Calculated properties

Y₂Hf₂Rh₃ (space group R3̄m, No. 166) was studied in r²SCAN, where its formation energy equals -0.85 eV atom⁻¹. Within PET-OMat-S (machine-learned potential), CaScAu (space group P6̄2m, No. 189) (remark: doubtful: it relaxed to a cell whose proportions differ from the given one's by over 8%) is found to have a softest optical mode frequency at q = 0 (negative if unstable) of -48.15 1/cm.